- single Ga adatom on Si(100)-(2×1):Cl (1 Cl per Si dimer atom): r2SCAN+rVV10 (remark: may depend on the cell and k-mesh) adatom–Cl bond length (shortest) at the most stable site 2.90 Å, adatom z coordinate at its ground-state site, with the clean surface's topmost atom at z = 0 -0.88 Å, Bader charge at the preferred adsorption site 0.70 e, adatom spin moment magnitude (Hirshfeld) at the preferred adsorption site 0.00 μB